With r2SCAN, we obtain for C migration by the interstitial mechanism in W (Pm-3n) (at the highest saddle for diffusion in three dimensions, C next to 5 W) a minimum C-W distance of 1.93 Å, a distance between the C atom and the closest W site of the perfect lattice of 1.51 Å and a C jump distance of 1.91 Å.